{"formula": "orthorhombic CaSiN2", "sg": "Cmce, no. 64", "xc": "diffusion Monte Carlo on cohesion (with LDA's fixed nodes)", "DMC atomization energy per atom [eV atom⁻¹]": 5.40}